First-principles data

crystal & case & method & remark & Mo 3d5/2 BE (vs. EF, one-point calibration to experiment) [eV] & XPS chemical shift of Mo 3d5/2 from the substrate component [eV] & initial-state term of ΔEB(Mo 3d5/2) relative to the substrate line [eV] & final-state contribution to the Mo 3d5/2 core-level shift relative to the substrate peak [eV] \\
\hline
pristine Mo(110) & surface Mo atom (bonded to 10 Mo, and to Si of the adsorbate; level with the adsorbate-free surface's top heavy atom) beside reacted SiMeCl3 (split into CH3Si (on Mo) and 3 × Cl (on Mo)), areal coverage of 0.89 per square nanometer & r²SCAN ΔSCF on r²SCAN+rVV10 geometries & its lab check passed, but had no case like this; other products may be lower & 227.61 & -0.29 & -0.26 & -0.03 \\